cleavage of hydrogen from surface-bound CH$_{3}$C, with CH$_{2}$C and H both staying adsorbed, on θ-CuAl$_{2}$(001) terminated by aluminum was studied in harmonic transition-state theory on r2SCAN+rVV10//rev-vdW-DF2 (remark: the same calculation in rev-vdW-DF2 missed its lab check on barriers; the surface itself rearranges), where its log10 of the forward rate constant in s⁻¹ at 200 °C equals -0.6, its log10 of the forward rate constant in s⁻¹ at 300 °C equals 1.7, its log10 of the forward rate constant in s⁻¹ at 400 °C equals 3.4 and its log10 k$_{b}$ (s⁻¹ per site, unit coverages) at 300 °C equals 7.0. Cu(iPr-amd) adsorbed on Cu(111) (iPr-amd: N,N'-diisopropylacetamidinate) was studied in optB88-vdW//rev-vdW-DF2 (remark: the same calculation in rev-vdW-DF2 missed its lab check on binding energies), where its Gibbs free energy change on adsorption (harmonic) at 200 °C and 10 Pa equals -1.58 eV, its Gibbs free energy change on adsorption (harmonic) at 300 °C and 10 Pa equals -1.26 eV and its Gibbs free energy change on adsorption (harmonic) at 400 °C and 10 Pa equals -0.96 eV. The reaction Hf(CH3)* + 3 F* → Hf vacancy + HfF3(CH3)(g) at a top Hf atom (originally bonded to 5 F and 1 O) on a-HfO$_{2}$ with an areal fluorine density of 6.7×10¹⁴ cm⁻² (1.19 nm² cell) was studied in rev-vdW-DF2//r2SCAN+rVV10 (remark: not checked against measurements; one patch of a glass that a learned potential made; the surface is metastable, as it has a lower form), where its E$_{des}$ of the etch product equals 3.34 eV. Within rev-vdW-DF2//r2SCAN+rVV10, the reaction Ti(acac)4* + 4 H* (on O) → Ti vacancy holding 4 H + Ti(acac)4(g) at a top Ti atom (originally bonded to 5 O) on bare anatase TiO2(101) (1.55 nm² cell) (remark: not checked against measurements; crowded by its periodic images) is found to have an E$_{des}$ of the etch product of 2.72 eV. an adlayer of CHC on Co/Si-terminated CoSi(100) (1.17 nm² cell) was studied in rev-vdW-DF2 (remark: not checked against measurements; the surface itself rearranges), where its adlayer formation energy per adsorbate at 6.0/nm², with gaseous CH$_{4}$ and H$_{2}$ as reference states equals 3.30 eV, its adlayer formation energy per adsorbate at 6.8/nm², with gaseous CH$_{4}$ and H$_{2}$ as reference states equals 3.36 eV, its adlayer formation energy per adsorbate at 7.7/nm², with gaseous CH$_{4}$ and H$_{2}$ as reference states equals 3.48 eV, its adlayer formation energy per adsorbate at 9.4/nm², with gaseous CH$_{4}$ and H$_{2}$ as reference states equals 3.69 eV and its adlayer formation energy per adsorbate at 10.2/nm², with gaseous CH$_{4}$ and H$_{2}$ as reference states equals 3.75 eV. SiMe3(NMe2) adsorbed on a free monolayer of WSe2 (coverage 0.66 per nm², intact) was studied in r2SCAN+rVV10, where its E$_{def}$,surf equals 0.00 eV, its distortion energy of the adsorbate, E$_{dist}$,ads equals 0.01 eV, its interaction energy between the distorted adsorbate and distorted surface equals -0.54 eV and its ΔE$_{c}$,nl on adsorption (nonlocal dispersion term) equals -0.42 eV. A F$_{O}$-Al$_{Hf}$ pair in HZO [Pc, monoclinic] (an ordered alloy, in its lowest form at each charge) was studied in HSE06 (remark: not checked against measurements), where its defect relaxation volume for q = 0 equals -1.6 Å³, its slope of the defect formation energy versus biaxial strain in the (001) plane (tensile positive) for charge state 0 equals 35 meV/% and its formation energy change per unit tensile strain under [100] uniaxial stress, defect charge 0 equals -29 meV/%. Within r2SCAN + T-matrix and Boltzmann transport, a H$_{O}$ center in α-alumina [R$\bar{3}$c, rhombohedral] (charge +1, no free-carrier scattering, averaged over directions) (remark: this method missed its lab check on dopants that give free carriers; the defect's scattering is probably a little low) is found to have a lattice thermal conductivity at 300 K for a defect concentration of 1 × 10¹⁷ cm⁻³ of 39.5 W/m-K, a phononic thermal conductivity at 300 K with 1 × 10¹⁸ defects per cubic centimeter of 39.5 W/m-K, a lattice thermal conductivity at 300 K for a defect concentration of 1 × 10¹⁹ cm⁻³ of 39.1 W/m-K, a κ$_{L}$ at 300 K with 1 × 10²⁰ defects/cm³ of 35.9 W/m-K and a phonon heat conductivity for 1 × 10²¹ defects per cubic centimeter at 300 K of 24.1 W/m-K. Within r2SCAN+rVV10, the reaction GaMe3 → C3H8Ga* + H* (by C-H scission, on the surface's metal atoms; GaMe3 = trimethylgallium) on clean TiN(100) (1.16 nm² cell) (remark: this method missed its lab check on barriers) is found to have a ΔE‡ (from the adsorbed state) of 1.85 eV and a TS energy relative to separated reactants of 0.28 eV. a single Rh adatom at an Ag-substituted A-type step of Rh(111), with every second edge atom replaced by Ag was studied in r2SCAN+rVV10 (remark: this method missed its lab check on barriers; the adatom is metastable, as it's lower once it enters or rearranges the surface; the program warned about an electronic state; the slab's magnetism may be an artefact; the added element's arrangement is assumed), where its descent saddle-point energy for the hop mechanism, relative to the upper-edge adsorption site equals 1.155 eV and its E$_{ex}$ for descent of the step (from the upper edge) equals 0.377 eV. Within PBE0-D3(BJ), gaseous Ag(iPr-amd) (iPr-amd: N,N'-diisopropylacetamidinato) is found to have a permanent electric dipole moment of 0.96 D, an ε$_{HOMO}$ of -5.18 eV, a calculated HOMO–LUMO gap of 3.24 eV, a zero-point vibrational energy of 637.3 kJ/mol, a molar entropy under standard conditions of pressure, 298 K of 507 J/(mol K) and a harmonic IR peak position of the most intense band of 1562 cm⁻¹. the gas-phase ligand exchange SiH3N(CH3)2 + SiH3N(CH3)2 → SiH2(N(CH3)2)2 + SiH4 was studied in transition-state theory with Eckart tunneling on PW6B95-D3(BJ)//ωB97X-D3(BJ) (remark: not checked against measurements), where its base-10 logarithm of the limiting high-pressure rate constant k$_{∞}$ in cm³ molecule⁻¹ s⁻¹ at 100 °C equals -26.1, its base-10 logarithm of the limiting high-pressure rate constant k$_{∞}$ in cm³ molecule⁻¹ s⁻¹ at 200 °C equals -24.0, its base-10 logarithm of the limiting high-pressure rate constant k$_{∞}$ in cm³ molecule⁻¹ s⁻¹ at 300 °C equals -22.7 and its base-10 logarithm of the limiting high-pressure rate constant k$_{∞}$ in cm³ molecule⁻¹ s⁻¹ at 400 °C equals -21.7. Os on Mo's site in free-standing monolayer 2H-MoSe2 was studied in r2SCAN+rVV10 (remark: a lower bound, as the guest's own compounds aren't counted; not checked against measurements), where its neutral defect formation energy under Mo-rich conditions, with μ_Os referenced to hcp Os equals 2.95 eV and its neutral defect formation energy under Se-rich conditions, with μ_Os referenced to hcp Os equals 0.90 eV. Within LAK on r2SCAN geometries, an In atom (bonded to 6 O at 2.10 to 2.27 Å) in amorphous InGaZnO$_{4}$ cooled from the melt at 270 K/ps (defect-free, quenched sample 2) (remark: such values missed their lab check, which had only other elements; a learned potential made the glass) is found to have a C_Q(¹¹⁵In) of -190 MHz. the reaction Ni(tmeda)Cl2(g) + Si2H6(g) → NiSi(s) + tmeda(g) + SiCl2(g) + 3 H2(g) (tmeda: tetramethylethylenediamine) was studied in optB88-vdW//rev-vdW-DF2 (remark: this method missed its lab check, putting depositions too far uphill), where its ZPE-uncorrected reaction energy (electronic energies only) equals -0.58 eV, its reaction free energy ΔG(T = 200 °C, p$_{i}$ = 1 bar for each gas) equals -2.72 eV, its reaction free energy ΔG(T = 300 °C, p$_{i}$ = 1 bar for each gas) equals -3.11 eV and its reaction free energy ΔG(T = 400 °C, p$_{i}$ = 1 bar for each gas) equals -3.51 eV. An ordered monolayer of the thiol C18H38S (R-SH → RS* + ½ H2, R = octadecyl) on bare Pt(111) was studied in BEEF-vdW on rev-vdW-DF2 geometries (remark: not checked against measurements; a small difference, which magnifies errors), where its ΔE$_{rxn}$ per additional molecule for a coverage change from 3.75 to 4.28 nm⁻² (exothermic if negative) equals -1.2 eV and its ΔE$_{rxn}$ per additional molecule for a coverage change from 4.28 to 5.00 nm⁻² (exothermic if negative) equals 0.0 eV.